First-principles data

GGA-PBEsol predicts that a (001) film of Ti4Nb2Mo (about 12 Å thick ({11-20} on the underlying hexagonal axes), with V for the outermost Nb) has a density of states within about 0.2 eV of the Fermi level of 1.530 states/eV per atom. r²SCAN gives a (110)-oriented surface of HfZrAg in #123 (d_slab = 4.5 Å) a density of states within about 0.2 eV of the Fermi level of 1.252 states/eV per atom. GGA-PBEsol predicts that a (100)-oriented surface of Mg2Zn2Al in #127 (d_slab = 16.5 Å) has a density of states within about 0.2 eV of the Fermi level of 0.432 states/eV per atom. HSEsol predicts that LaNi2Ga in #166 has a density of states within about 0.2 eV of the Fermi level of 0.574 states/eV per atom and a mean Fermi velocity of 5.094 10⁵ m/s. HISS gives a (101) film of Ta3WMn2 (~12 Å thick ({310} of the parent cubic lattice), outermost Mn replaced by Fe) a density of states within about 0.2 eV of the Fermi level of 0.358 states/eV per atom, a spin polarisation near the Fermi level of 9.35 % and a largest spin moment on one atom of 2.908 μB. DFT-LDA gives the (10-10) surface of Co5Pd in P-3m1 (6.6 Å film) a density of states within about 0.2 eV of the Fermi level of 1.270 states/eV per atom, a spin polarisation near the Fermi level of -74.50 % and a largest spin moment on one atom of 1.946 μB. DFT-LDA predicts that a (0001)-oriented surface of Fe4CoAl2 in #166 (d_slab = 11.5 Å) has a density of states within about 0.2 eV of the Fermi level of 0.787 states/eV per atom, a spin polarisation near the Fermi level of 12.26 % and a largest spin moment on one atom of 2.452 μB. HSE gives a (110)-oriented surface of Hf6N5 in #12 (d_slab = 4.6 Å) a density of states within about 0.2 eV of the Fermi level of 0.391 states/eV per atom. r²SCAN predicts that a (110) film of ZrTiCoPd (roughly 8 angstroms thick, using the ordered phase's crystallographic axes, outermost cobalt atoms replaced by nickel) has a density of states within about 0.2 eV of the Fermi level of 0.871 states/eV per atom. HSE predicts that a (001)-oriented surface of LaRhSi2 in #63 (d_slab = 8.4 Å) has a density of states within about 0.2 eV of the Fermi level of 0.407 states/eV per atom. HSE gives the (110) surface of W4B3 in C2/m (11.8 Å film) a density of states within about 0.2 eV of the Fermi level of 0.345 states/eV per atom. r2SCAN+rVV10 predicts that a (001)-oriented surface of Zr2Ti2C3 in #12 (d_slab = 10.5 Å) has a density of states within about 0.2 eV of the Fermi level of 0.657 states/eV per atom. GGA-PBEsol predicts that a (001)-oriented surface of LiLaGe2 in #62 (d_slab = 16.2 Å) has a density of states within about 0.2 eV of the Fermi level of 0.294 states/eV per atom. HSE gives a (10-10) film of WTi2O6 (roughly 13 angstroms thick, using the ordered phase's crystallographic axes, outermost titanium atoms replaced by molybdenum) a density of states within about 0.2 eV of the Fermi level of 0.115 states/eV per atom, a spin polarisation near the Fermi level of 80.36 % and a largest spin moment on one atom of 0.968 μB. mBEEF gives a (010)-oriented surface of Ag2CuAl4 in #44 (d_slab = 9.6 Å) (remark: doubtful: the cell's symmetry or starting geometry may have kept it from a lower structure) a density of states within about 0.2 eV of the Fermi level of 0.386 states/eV per atom. r²SCAN predicts that a (11-20)-oriented surface of Ag3Al in #166 (d_slab = 7.2 Å) has a density of states within about 0.2 eV of the Fermi level of 0.256 states/eV per atom. r²SCAN gives a (11-20)-oriented surface of Pb2CGe in #160 (d_slab = 6.1 Å) a density of states within about 0.2 eV of the Fermi level of 0.315 states/eV per atom. GAM gives a (110)-oriented surface of RuPdAs in #216 (d_slab = 6.1 Å) a density of states within about 0.2 eV of the Fermi level of 0.984 states/eV per atom. r²SCAN gives a (0001)-oriented surface of EuHg3 in #194 (d_slab = 5.0 Å) (remark: not the ground state) a density of states within about 0.2 eV of the Fermi level of 0.797 states/eV per atom and a largest spin moment on one atom of 7.017 μB. GGA-PBEsol predicts that MgHfSn2 in R-3m has a density of states within about 0.2 eV of the Fermi level of 0.392 states/eV per atom, a mean Fermi velocity of 7.713 10⁵ m/s, a shear modulus (Hill average) of 38.12 GPa, a Young's modulus (Hill average) of 98.05 GPa, an elastic constant C11 of 120.5 GPa and an elastic constant C12 of 62.77 GPa. BEEF-vdW predicts that L12 Ag3In has a density of states within about 0.2 eV of the Fermi level of 0.324 states/eV per atom and a mean Fermi velocity of 11.77 10⁵ m/s. PBEsol+SOC gives CsEuS2 in #166 a density of states within about 0.2 eV of the Fermi level of 1.053 states/eV per atom, a largest spin moment on one atom of 6.161 μB and a largest orbital moment on one atom, in size of 0.849 μB. GGA-PBEsol predicts that the (11-20) surface of BaCuZn2 in R3m (8.6 Å film) has a density of states within about 0.2 eV of the Fermi level of 0.709 states/eV per atom. HSE gives a (10-10)-oriented surface of Ta2CoAl3 in #194 (d_slab = 8.8 Å) a density of states within about 0.2 eV of the Fermi level of 0.342 states/eV per atom.